First-principles data

Ga2Al2Te3O3 (space group Cm) by rVV10 -> calculated density 4.878 g/cm^3, average nearest-neighbor distance 2.194 angstrom, a 21.64 angstrom, unit-cell parameter b 2.987 angstrom, unit cell dimension c 6.839 angstrom, lattice parameter β (conventional cell) 105.9 °